VAg3NaTe4 [P-43m, No. 215] was studied in LDA, where its magnetic moment equals 0.1 μB/atom.

Au2TiHf [C2/m, No. 12] (+1.2% axial strain in the [100] direction) was studied in HISS, where its magnetic moment equals 0.4 μB/atom.

Within SOGGA, SbNiF6 [R-3, No. 148] (under 3 GPa) is found to have a magnetic moment of 0.2 μB/atom.

Within GGA-PBEsol, Ni5Pr [P6/mmm, No. 191] is found to have a magnetic moment of 0.2 μB/atom.

MoMn2Al5 [I4/mmm] (-3% uniaxial strain along [100]) was studied in HSE06, where its magnetic moment equals 0.9 μB/atom.

Within rVV10, AlTlIr4Mn2 [P4/mmm, No. 123] (remark: not the ground state) is found to have a magnetic moment of 0.8 μB/atom.

FeOF (iron oxyfluoride) [P41212, No. 92] was studied in HSE03 (remark: not the ground state), where its magnetic moment equals 1.7 μB/atom.

CoNi3Pd2 [P3m1] was studied in GGA-PBEsol, where its magnetic moment equals 0.7 μB/atom.

AuPt2Eu6 [P-31m, No. 162] was studied in r²SCAN, where its magnetic moment equals 4.7 μB/atom.

Within HSE06+D3(BJ), NbVS4 [C2/m] is found to have a magnetic moment of 0.3 μB/atom.

Ba4CrCuF12 [C2/m] was studied in r²SCAN, where its magnetic moment equals 0.2 μB/atom.

Within r²SCAN, Cr2Ti3C2N3 [I4mm, No. 107] is found to have a magnetic moment of 0.5 μB/atom.

CoMo2Ru3 [P-6m2] (on the lattice of WMo2Ru3) was studied in TASK, where its magnetic moment equals 0.4 μB/atom.

Within MS1, NiPt4Fe5 [Pmmm, No. 47] is found to have a magnetic moment of 1.7 μB/atom.

Within r²SCAN, Al2PdCo2IrMn2 [P4mm, No. 99] is found to have a magnetic moment of 1.2 μB/atom.

Pd3FeB4 [Pmm2, No. 25] (UUD spin structure) was studied in AM05, where its magnetic moment equals 0.0 μB/atom.

HfTiVS6 [P312] was studied in vdW-DF-C09, where its magnetic moment equals 0.1 μB/atom.

IrNdSb [I41md, No. 109] (under 3 GPa) was studied in HSE06, where its magnetic moment equals 1.1 μB/atom.

Al5Os6Mn [Cmmm, No. 65] (at the lattice parameters of MnFe6Al5) was studied in GGA-PBEsol (remark: doubtful), where its magnetic moment equals 0.2 μB/atom.

Within r²SCAN, L12 Co3Ti (biaxially strained by -3% in the (110) plane) (remark: doubtful) is found to have a magnetic moment of 0.7 μB/atom.

Within GGA-PBEsol, WCuPb2O6 [C2/m, No. 12] is found to have a magnetic moment of 0.1 μB/atom.

MoCs2F5 [P4/mmm, No. 123] was studied in MS1, where its magnetic moment equals 0.0 μB/atom.

Within HSE06, PtNi6Cu [P4/mmm] is found to have a magnetic moment of 0.7 μB/atom.

SnGaPu [P6/mmm, No. 191] was studied in AM05, where its magnetic moment equals 1.9 μB/atom.